{"formula": "CuScSe2", "sg": "P3m1", "xc": "DFT-PBEsol", "volume per atom [Å³ per atom]": 20.3}
{"formula": "Sc2Rh6B", "sg": "Fm-3m", "xc": "r²SCAN-L", "electronic density of states near the Fermi level (within about 0.2 eV) [states/eV per atom]": 0.681}
{"formula": "ZnMnSi", "sg": "P4/nmm", "xc": "DFT-r2SCAN", "remark": "not the ground state", "B_0 [GPa]": 118}
{"formula": "Lu2NO", "sg": "Fd-3m", "xc": "SevenNet-l3i5 (machine-learned potential)", "Hill-averaged shear modulus G_H [GPa]": 95.30, "Young's modulus E in the Hill approximation [GPa]": 243.6, "highest zone-center phonon frequency of the computed cell [cm⁻¹]": 442.4, "energy relative to the ordered R-3m structure [meV atom⁻¹]": 0.208, "Poisson's ratio ν_H in the Hill approximation": 0.278, "isotropic aggregate V_P [km/s]": 5.045}
{"formula": "SnGeS2", "sg": "P4/mmm", "xc": "SevenNet-l3i5 (machine-learned potential)", "volume per atom [Å³ per atom]": 22.7}
{"formula": "MgZnSeTe", "sg": "Pmm2", "xc": "DFT-PBEsol", "θ_D from elastic constants [K]": 220.6}
{"formula": "CsSnH", "sg": "P2_1/m", "xc": "PET-MAD-S 1.6 (machine-learned potential)", "B_0 [GPa]": 12}
{"formula": "Cd4ZnHgSe5Te", "sg": "Cm", "case": "-1.5% uniaxial strain along [001]", "xc": "Stillinger-Weber (force field)", "strain energy per atom [meV atom⁻¹]": 1.333, "tension-positive uniaxial stress [GPa]": -1.024}
{"formula": "C10H22", "sg": "P-1", "case": "at 1.5 GPa", "xc": "non-SCC DFTB+LJ (tight binding)", "remark": "doubtful", "CBM effective mass [m_0]": 7.81}
{"formula": "Sr3Bi2", "sg": "R-3c", "xc": "DFT-r2SCAN", "volume per atom [Å³ per atom]": 46.4}
{"formula": "HfIr7", "sg": "Fm-3m", "xc": "DFT-PBEsol", "E_f [eV/atom]": -0.38}
{"formula": "CoRhNi4Zn2C2", "sg": "I4/mmm", "xc": "DFT-PBEsol", "E_f [eV/atom]": -0.10}